| compound | system | method | remark | result |
|---|---|---|---|---|
| stepped silicon (001)-(2×1) surface, rebonded SB edge structure, all other surface sites capped by H | reaction Si2H6(g) → SiH3* + SiH3* (dissociative adsorption) at the two atoms of the upper terrace's last dimer (bare Si and bare Si), 4.73 nm² cell | transition-state theory on HSE06-D3(BJ)//r2SCAN+rVV10 with a ωB97M-V cluster correction | r2SCAN+rVV10 missed its lab check on barriers | log10 of the reaction rate per free site in s⁻¹ from the gas at 1 Torr and 400 °C -0.4; log10 of the reaction rate per free site in s⁻¹ from the gas at 1 Torr and 600 °C 0.1; log10 of the reaction rate per free site in s⁻¹ from the gas at 1 Torr and 800 °C 0.5; log10 of the reaction rate per free site in s⁻¹ from the gas at 1 Torr and 1000 °C 0.7; lg(k/s⁻¹), adsorbed state → TS, at 400 °C 7.6; lg(k/s⁻¹), adsorbed state → TS, at 600 °C 8.7 |
| α-quartz SiO₂(0001) with a geminal silanol density of 9.7 nm⁻² | etch step (*O)2SiF2 + Cl2(g) → (*O)SiClF2 + *OCl (Cl2 breaking the Si-O back bond), 1.44 nm² cell | transition-state theory on HSE06-D3(BJ)//r2SCAN+rVV10 with a ωB97M-V cluster correction | r2SCAN+rVV10 missed its lab check on barriers; a lower path may exist | log10 of the reaction rate per free site in s⁻¹ from the gas phase at 1 Torr and 25 °C -50.3; log10 of the reaction rate per free site in s⁻¹ from the gas phase at 1 Torr and 250 °C -28.0; log10 of the reaction rate per free site in s⁻¹ from the gas phase at 1 Torr and 600 °C -15.9; log₁₀[k(25 °C)/s⁻¹] for reaction from the adsorbed complex -45.5; log₁₀[k(250 °C)/s⁻¹] for reaction from the adsorbed complex -21.1; log₁₀[k(600 °C)/s⁻¹] for reaction from the adsorbed complex -8.2 |
| a-Si₃N₄ (4.3 F nm⁻², 4.3 NH nm⁻²) | etch step (*N)3SiF + CHF3(g) → (*N)2SiF2 + *N(CHF2) (CHF3 breaking the Si-N back bond), at the Si that starts bonded to F at 1.58, N at 1.73, N at 1.77 and N at 1.80 Å, whose 1.73 Å bond breaks, 1.16 nm² cell | transition-state theory on HSE06-D3(BJ)//r2SCAN+rVV10 | r2SCAN+rVV10 missed its lab check on barriers; a lower path may exist; its edge-sharing tetrahedra may be unusually reactive; one patch of a glass that a learned potential made; one site of one small amorphous model; the surface is metastable, as it has a lower form | log10 of the reaction rate per free site in s⁻¹ from the gas phase at 1 Torr and 25 °C -51.9; log10 of the reaction rate per free site in s⁻¹ from the gas phase at 1 Torr and 250 °C -28.7; log10 of the reaction rate per free site in s⁻¹ from the gas phase at 1 Torr and 600 °C -16.2; log₁₀[k(25 °C)/s⁻¹] for reaction from the adsorbed complex -45.6; log₁₀[k(250 °C)/s⁻¹] for reaction from the adsorbed complex -20.9; log₁₀[k(600 °C)/s⁻¹] for reaction from the adsorbed complex -7.7 |
| otherwise H-covered 4H-SiC(11-20) | reaction SiH2Cl2(g) → SiHCl2* + H* (dissociative adsorption; SiHCl2 goes to the C atom and H to the Si atom) at two bonded surface atoms (bare Si and bare C), 1.07 nm² cell | transition-state theory on rev-vdW-DF2//r2SCAN+rVV10 | r2SCAN+rVV10 missed its lab check on barriers | log10 of the reaction rate per free site in s⁻¹ from the gas at 1 Torr and 1100 °C 2.0; log10 of the reaction rate per free site in s⁻¹ from the gas at 1 Torr and 1350 °C 2.0; log10 of the reaction rate per free site in s⁻¹ from the gas at 1 Torr and 1600 °C 2.0; lg(k/s⁻¹), adsorbed state → TS, at 1100 °C 11.4; lg(k/s⁻¹), adsorbed state → TS, at 1350 °C 11.5 |
| otherwise hydrogen-covered germanium (001)-(2×1) surface | reaction Si2H6(g) → SiH3* + SiH3* (dissociative adsorption; SiH3 goes to the Ge atom and SiH3 to the Si atom) at the two atoms of one dimer (bare Ge and bare Si), 2.56 nm² cell | transition-state theory on rev-vdW-DF2//r2SCAN+rVV10 | r2SCAN+rVV10 missed its lab check on barriers | log10 of the reaction rate per free site in s⁻¹ from the gas at 1 Torr and 300 °C -0.8; log10 of the reaction rate per free site in s⁻¹ from the gas at 1 Torr and 400 °C -0.4; log10 of the reaction rate per free site in s⁻¹ from the gas at 1 Torr and 500 °C -0.1; lg(k/s⁻¹), adsorbed state → TS, at 300 °C 6.1; lg(k/s⁻¹), adsorbed state → TS, at 400 °C 7.0; lg(k/s⁻¹), adsorbed state → TS, at 500 °C 7.7 |
| InF₃(011̄2) | ligand transfer F* + BCl3 → Cl* + BFCl2, which hands Cl to a top In atom (originally bonded to 6 F; already with 1 Cl in place of as many F), 1.17 nm² cell | transition-state theory on rev-vdW-DF2//r2SCAN+rVV10 | r2SCAN+rVV10 missed its lab check on barriers | log10 of the reaction rate per free site (s⁻¹) from the gas at 1 Torr and 250 °C 0.2; log10 of the reaction rate per free site (s⁻¹) from the gas at 1 Torr and 350 °C 0.4; log10 of the rate coefficient in s⁻¹ for crossing the activation barrier from the adsorbed state, 150 °C 1.2; log10 of the rate coefficient in s⁻¹ for crossing the activation barrier from the adsorbed state, 250 °C 3.4; log10 of the rate coefficient in s⁻¹ for crossing the activation barrier from the adsorbed state, 350 °C 4.9 |
| H-passivated Ge(100)-(2×1), each dimer atom bonded to one H | reaction Ge-H* + SiCl4 → Ge-SiCl3* + HCl (ligand exchange on a hydrogen-ended surface), 1.28 nm² cell | transition-state theory on rev-vdW-DF2//r2SCAN+rVV10 | not checked against measurements | log10 of the reaction rate per free site in s⁻¹ from the gas at 1 Torr and 100 °C -15.3; log10 of the reaction rate per free site in s⁻¹ from the gas at 1 Torr and 200 °C -11.5; log10 of the reaction rate per free site in s⁻¹ from the gas at 1 Torr and 300 °C -9.0; log10 of the reaction rate per free site in s⁻¹ from the gas at 1 Torr and 400 °C -7.3; lg(k/s⁻¹), adsorbed state → TS, at 100 °C -7.5; lg(k/s⁻¹), adsorbed state → TS, at 200 °C -3.1 |
| clean GaAs(001)-c(4×4)β | reaction H2O(g) → OH* + H* (dissociative adsorption) at the two atoms of one dimer (bare As and bare As), the dimer is the middle one of its block, 1.28 nm² cell | transition-state theory on rev-vdW-DF2//r2SCAN+rVV10 | r2SCAN+rVV10 missed its lab check on barriers | log10 of the reaction rate per free site in s⁻¹ from the gas at 1 Torr and 400 °C -9.6; log10 of the reaction rate per free site in s⁻¹ from the gas at 1 Torr and 550 °C -7.3; log10 of the reaction rate per free site in s⁻¹ from the gas at 1 Torr and 700 °C -5.6; lg(k/s⁻¹), adsorbed state → TS, at 400 °C -2.3 |
| hydroxylated β-Ga₂O₃(010) with 5.8 terminal and 5.8 bridging OH/nm² | reaction (O)2GaEt* + H2O → (O)2Ga(OH)* + C2H6 (co-reactant's ligand exchange; following O-H* + GaEt3 → O-GaEt2* + C2H6 and then O-H* + O-GaEt2* → (O)2GaEt* + C2H6; the grafted Ga is bonded to two O and two OH of the surface), 1.37 nm² cell | transition-state theory on r2SCAN+rVV10 | this method missed its lab check on barriers; a higher saddle may lie on the way; the barrier may be largely the molecule's release from another site | log10 of the reaction rate per free site in s⁻¹ from the gas at 1 Torr and 300 °C 0.2; log10 of the reaction rate per free site in s⁻¹ from the gas at 1 Torr and 400 °C 0.4; lg(k/s⁻¹), adsorbed state → TS, at 100 °C -4.3; lg(k/s⁻¹), adsorbed state → TS, at 200 °C -0.7; lg(k/s⁻¹), adsorbed state → TS, at 300 °C 1.6; lg(k/s⁻¹), adsorbed state → TS, at 400 °C 3.3 |
| zinc-blende ZnS(110), with one H2S for each top Zn, a third of them split into SH and H | reaction S-H* + MoO2Cl2 → S-MoO2Cl* + HCl (first ligand exchange), 1.22 nm² cell | transition-state theory on HSE06-D3(BJ)//r2SCAN+rVV10 | r2SCAN+rVV10 missed its lab check on barriers; the reference surface relaxed to a lower form | log10 of the reaction rate per free site in s⁻¹ from the gas at 1 Torr and 200 °C 2.6; log10 of the reaction rate per free site in s⁻¹ from the gas at 1 Torr and 300 °C 2.2; log10 of the reaction rate per free site in s⁻¹ from the gas at 1 Torr and 400 °C 2.0; lg(k/s⁻¹), adsorbed state → TS, at 100 °C 2.9; lg(k/s⁻¹), adsorbed state → TS, at 200 °C 5.0; lg(k/s⁻¹), adsorbed state → TS, at 300 °C 6.4 |
| (101̄0) surface of AlN with one NH₂ group on each outermost aluminum atom and one hydrogen atom on each outermost nitrogen atom | reaction N-AlMe(OiPr)* + N → N-AlMe(OCMe2)* + NH (hydrogen abstraction by a radical; following N-H* + AlMe2(OiPr) → N-AlMe(OiPr)* + CH4; the grafted Al is bonded to one N and one NH2 of the surface), 0.93 nm² cell | transition-state theory on r2SCAN+rVV10 | not checked against measurements | log10 of the reaction rate per free site (s⁻¹) from the gas phase at 1 Torr and 100 °C 3.7; log10 of the reaction rate per free site (s⁻¹) from the gas phase at 1 Torr and 200 °C 4.1; log10 of the reaction rate per free site (s⁻¹) from the gas phase at 1 Torr and 300 °C 4.3; log10 of the reaction rate per free site (s⁻¹) from the gas phase at 1 Torr and 400 °C 4.5; log10(k_f/s⁻¹) at 100 °C starting from the adsorbed pre-reaction complex 9.8 |
| H-precovered In₀.₂₅Ga₀.₇₅N(0001), reaction site excepted | reaction NH3(g) + CH3* → NH2* + CH4(g) (exchange with a surface group; the molecule's H atom bonds to the surface group's C atom, and the rest of the molecule stays on the surface) at a surface Ga atom, H on three top atoms in four, a neighbouring Ga bears H, 1.11 nm² cell | transition-state theory on ωB97M-V//r2SCAN+rVV10 | not checked against measurements; one random arrangement of the alloy | log10 of the reaction rate per free site in s⁻¹ from the gas at 1 Torr and 700 °C 2.7; log10 of the reaction rate per free site in s⁻¹ from the gas at 1 Torr and 900 °C 2.7; log10 of the reaction rate per free site in s⁻¹ from the gas at 1 Torr and 1100 °C 2.7; lg(k/s⁻¹), adsorbed state → TS, at 700 °C 4.7; lg(k/s⁻¹), adsorbed state → TS, at 900 °C 6.1; lg(k/s⁻¹), adsorbed state → TS, at 1100 °C 7.1 |